DFT results

hybrid DFT (HSE06) run on bixbyite In2O3 [Ia-3, no. 206], F_O-Zn_In pair, charge +1, spin 1/2, on the In site with 6 O at a mean 2.19 Å, about C1 symmetry, nucleus: In with 6 O at 2.12 to 2.38 Å, 2.38 Å from the atom with the most spin (remark: the isotropic part lacks core polarization) finished: A_iso(¹¹⁵In) = -162 MHz, axial hyperfine parameter b for indium-115 (with A∥ = a + 2b) = 1.98 MHz